DFT results

Within DFT-PBEsol, HfZr2MoN4 (C2/m) is found to have a formation energy per atom of -1.6 eV per atom.

Within DFT-PBEsol, Sc₂Ba₂CAs₂ (P6̄m2) is found to have a formation energy per atom of -0.4 eV per atom.

Within MACE-MPA-0 (machine-learned potential), Hf₂LaKO₆ (C2/m) is found to have a formation energy per atom of -3.4 eV per atom.

Within WC, Ni₃PdSi₄ (Pm) (remark: doubtful: it includes the strain energy of another functional's geometry) is found to have a formation energy per atom of -0.5 eV per atom.

Ba2Cu3As2O2 (I4/mmm) was studied in DFT (r2SCAN) (remark: doubtful: it includes the strain energy of another functional's geometry), where its formation energy per atom equals -1.2 eV per atom.

Within DFT (r2SCAN), Ni₃Co₂Si₁₀ (I4/mmm) is found to have a formation energy per atom of -0.4 eV per atom.

PbHgNa₂Li₄ (P4/mmm) was studied in PET-OMAD-S (machine-learned potential), where its formation energy per atom equals -0.3 eV per atom.

Sn₂W₂S₇Se (Pm) was studied in LAK (remark: doubtful: it includes the strain energy of another functional's geometry), where its formation energy per atom equals -0.3 eV per atom.